Formula  System  Method  Remark  E_th (thermochemical, 0 K) [eV]
gas-phase dissociative ionization e⁻ + GaH(OEt) → GaH⁺ + OEt + 2 e⁻  -  r2SCAN-D4//ωB97X-D3(BJ)  not checked against measurements; a structure keeps a stray imaginary mode  10.73
e + NbO2F → O + NbOF+ + 2e (dissociative ionization, gas phase)  -  B2GP-PLYP-D3(BJ)//ωB97X-D3(BJ)  not checked against measurements  14.87
the gas-phase dissociative ionization e⁻ + CFBr2 → CFBr + Br⁺ + 2 e⁻  -  B2GP-PLYP-D3(BJ)//ωB97X-D3(BJ)  not checked against measurements  13.64
the gas-phase dissociative ionization e⁻ + SiF2(NHtBu) → SiF2⁺ + NHtBu + 2 e⁻  -  PBE0-D3(BJ)//ωB97X-D3(BJ)  not checked against measurements  13.04
gas-phase ion-pair process e⁻ + Hf(CF3)Cl3 → HfCl3⁺ + CF3⁻ + e⁻  -  PBE0-D3(BJ)//ωB97X-D3(BJ)  not checked against measurements  9.26
gas-phase dissociative electron attachment e⁻ + MoCp(NH2) → Mo(NH2) + Cp⁻  -  CCSD(T)//ωB97X-D3(BJ)  not checked against measurements; a structure keeps a stray imaginary mode  2.23
the gas-phase dissociative electron attachment e⁻ + SnH(NH2) → Sn(NH2) + H⁻  -  CCSD(T)//ωB97X-D3(BJ)  not checked against measurements  1.98
the gas-phase dissociative ionization e⁻ + Ta(NtBu)H3 → Ta(NtBu)H2⁺ + H + 2 e⁻  -  r2SCAN-D4//ωB97X-D3(BJ)  not checked against measurements  10.31
dissociative attachment process e + AlOBr → Br⁻ + AlO in the gas phase  -  B2GP-PLYP-D3(BJ)//ωB97X-D3(BJ)  not checked against measurements  0.63
dissociative electron attachment to gas-phase Mo(OH)3 producing Mo(OH)2⁻ and OH  -  PBE0-D3(BJ)//ωB97X-D3(BJ)  not checked against measurements  3.76
gas-phase dissociative electron attachment e⁻ + LaMe2(OH) → LaMe2 + OH⁻  -  ωB97M-V//ωB97X-D3(BJ)  not checked against measurements  3.70
gas-phase dissociative ionization e⁻ + AlMe3(OMe2) → AlMe2(OMe2) + CH3⁺ + 2 e⁻  -  CCSD(T)//ωB97X-D3(BJ)  not checked against measurements  13.49
gas-phase dissociative electron attachment e⁻ + Hf(CF3)(OMe)3 → Hf(OMe)3 + CF3⁻  -  r2SCAN-D4//ωB97X-D3(BJ)  not checked against measurements  1.78
gas-phase ion-pair process e⁻ + WO(OH) → WO⁺ + OH⁻ + e⁻  -  r2SCAN-D4//ωB97X-D3(BJ)  not checked against measurements  11.21
dissociative attachment process e + C2H3Cl → Cl⁻ + C2H3 in the gas phase  parent molecule: chloroethylene  CCSD(T)//ωB97X-D3(BJ)  not checked against measurements  0.46
gas-phase dissociative electron attachment e⁻ + SnH2Me2 → SnH2Me + CH3⁻  -  B2GP-PLYP-D3(BJ)//ωB97X-D3(BJ)  not checked against measurements  2.95
gas-phase EI fragmentation pathway Si(CF3)F2 + e⁻ → [SiF2]⁺ + CF3 + 2e⁻  -  PBE0-D3(BJ)//ωB97X-D3(BJ)  not checked against measurements  12.09
gas-phase dissociative ionization e⁻ + InH2(hmds) → InH2 + hmds⁺ (rearranged) + 2 e⁻  hmds: bis(trimethylsilyl)amido  ωB97M-V//ωB97X-D3(BJ)  not checked against measurements  9.09
gas-phase ion-pair formation e⁻ + Ta(O)Me2 → TaMe2⁺ + O⁻ + e⁻  -  PBE0-D3(BJ)//ωB97X-D3(BJ)  not checked against measurements  13.29
the gas-phase ion-pair formation e⁻ + BCl2(NEtMe) → BCl(NEtMe)⁺ + Cl⁻ + e⁻  -  CCSD(T)//ωB97X-D3(BJ)  not checked against measurements  7.89
gas-phase dissociative electron attachment e⁻ + nPrOH → C2H5 + CH2OH⁻  parent molecule: 1-propanol  PBE0-D3(BJ)//ωB97X-D3(BJ)  not checked against measurements  3.88
the gas-phase dissociative ionization e⁻ + Sn(OH)(OiPr) → Sn(OH) + OiPr⁺ (rearranged) + 2 e⁻  -  r2SCAN-D4//ωB97X-D3(BJ)  not checked against measurements  9.15
gas-phase dissociative attachment (e + Ni(PF3)2 → PF3⁻ + Ni(PF3))  -  B2GP-PLYP-D3(BJ)//ωB97X-D3(BJ)  not checked against measurements  2.17
e + AsHBr2 → Br + AsHBr+ + 2e (dissociative ionization, gas phase)  -  r2SCAN-D4//ωB97X-D3(BJ)  not checked against measurements  11.49
the gas-phase dissociative ionization e⁻ + TeH(NMe2) → Te(NMe2)⁺ + H + 2 e⁻  -  CCSD(T)//ωB97X-D3(BJ)  not checked against measurements  9.89
electron-induced loss of a singly charged fluorine cation from gas-phase HfF2Cl2 leaving neutral HfFCl2 and 2 free electrons  -  r2SCAN-D4//ωB97X-D3(BJ)  not checked against measurements  24.40
the gas-phase dissociative electron attachment e⁻ + AlCl2(SMe) → AlCl(SMe) + Cl⁻  -  B2GP-PLYP-D3(BJ)//ωB97X-D3(BJ)  not checked against measurements  1.43
gas-phase dissociative ionization e⁻ + SnH3(OMe) → SnH3 + OCH3⁺ (rearranged) + 2 e⁻  -  ωB97M-V//ωB97X-D3(BJ)  not checked against measurements  10.39
the gas-phase ion-pair formation e⁻ + Me2S2 → CH3SS⁻ + CH3⁺ + e⁻  parent molecule: dimethyl disulfide  r2SCAN-D4//ωB97X-D3(BJ)  not checked against measurements  10.79
gas-phase dissociative electron attachment e⁻ + tBuI → CH3CICH3⁻ + CH3  parent molecule: tert-butyl iodide  B2GP-PLYP-D3(BJ)//ωB97X-D3(BJ)  not checked against measurements  2.82
gas-phase dissociative electron attachment e⁻ + HNMe2 → NMe2 + H⁻  parent molecule: dimethylamine  ωB97M-V//ωB97X-D3(BJ)  not checked against measurements  3.16
e + Rh(O)H2 → H + Rh(O)H+ + 2e (dissociative ionization, gas phase)  -  CCSD(T)//ωB97X-D3(BJ)  not checked against measurements; some of this molecule's thresholds have a large triples correction  11.64